Simulation summary

Formula	Space group	System	Method	Result
CaCoNiGe2	I-4m2	(100) slab, 7.9 Å film	MVS	density of states within about 0.2 eV of the Fermi level 0.627 states/eV per atom; spin polarisation near the Fermi level -12.48 %; largest spin moment on one atom 1.473 μB
MgAl2Se4	P-42m	gallium-for-aluminum substitution (Ga_Al), 1 in 8	evGW0@PBEsol	theoretical widest gap near the Fermi level 3.079 eV; theoretical gap between filled and empty levels 3.079 eV
RbAlSbH	R3m	neutral rubidium vacancy defect (Vac_Rb), 32-atom cell	r²SCAN	mean outward shift of the defect site's first shell of neighbours 0.079 Å; largest shift of a host atom 0.090 Å
EuGa	C2/m	(001) slab, 5.2 Å film	HSE06	net magnetic moment 3.7 μB/atom